crystal	space group	system	theory	remark	result
WTaPd4	P4/mmm	-	PET-OMAD-S (machine-learned potential)	-	Hill shear modulus 86.81 GPa; Young's modulus (Voigt–Reuss–Hill average) 230.0 GPa; C11 351.9 GPa; C12 124.9 GPa; C13 174.7 GPa; C33 317.1 GPa
Pt5Ag3	Cmmm	-	GGA-PBEsol	-	lowest ω_opt(Γ) (< 0 if imaginary) 80.52 cm^-1
LiHfRhSi	F-43m	-	GGA-PBEsol	-	total (electronic + ionic) dielectric constant 26.5
LiMgP	R-3m	-	r2SCAN+D3(BJ)	-	mean atomic volume 17.8 Å3/atom
MgZrZn	P4/nmm	-	r2SCAN+SOC	-	density of states N(E) averaged over approximately EF ± 0.4 eV 0.544 states/eV per atom
AgGa2BiTe2	I-4m2	-	SevenNet-0 (machine-learned potential)	-	Hill shear modulus 10.76 GPa; Young's modulus (Voigt–Reuss–Hill average) 29.33 GPa; C11 52.47 GPa; C12 23.21 GPa; C13 30.66 GPa; C33 47.17 GPa
CuAg3In2	P2/m	-	GGA-PBEsol	doubtful: it relaxed to a cell whose proportions differ from the given one's by over 8%	mean atomic volume 17.4 Å3/atom
CaMgSi2P4	I-4	-	TASK	-	hole effective mass (harmonic mean over directions) 0.574 m_e
Hf2SnS2Se4	P3m1	+1% uniaxial strain along [11-20]	r2SCAN+D3(BJ)	-	elastic strain energy 0.912 meV per atom; uniaxial stress (tension positive) 1.180 GPa
MgCdHg2Se4	I-42m	-	HSE	without LO-TO splitting	ω_max(Γ) 270 cm^-1
YCuBC	P4/nmm	-	optB88-vdW	-	ΔEf -0.47 eV/atom
Pb2Zn2S3Te	Pm	-	r2SCAN+rVV10	-	ΔEf -0.68 eV/atom
Ga4AlAs4N	P1	-	r²SCAN	doubtful	average high-frequency dielectric constant 10.55; zero-frequency electronic refractive index (directional average) 3.248
AgNi2Cu3	P6/mmm	-	r2SCAN+rVV10	-	mean atomic volume 12.7 Å3/atom
PbGe8Si3	P3m1	+0.75% shear strain between [1-100] and [11-20]	GGA-PBEsol	without LO-TO splitting	ω_max(Γ) 378 cm^-1
Na2BeGeSe3S	P1	+0.75% biaxial strain in the (001) plane	DD-RSH-CAM	-	calculated VBM–CBM gap 3.81 eV